Computed values

ωB97M-V/SMD//B3LYP-D4 with no outer waters predicts that aqueous [MoO(C2O4)(OH)(H2O)2] (distorted octahedral, doublet, ligand bound by 2 carboxyl O; ligand, in any protonation state: oxalate) has a WBI_min(Mo–O_carboxyl) of 0.47, a max WBI(Mo–O_carboxyl) of 0.54, a WBI(Mo–O$_{oxo}$) of 1.96, a Mo–OH Wiberg bond index of 0.79, a lowest Wiberg index between molybdenum and an aqua ligand of 0.18 and a max Wiberg BO for Mo–aqua bonds of 0.33.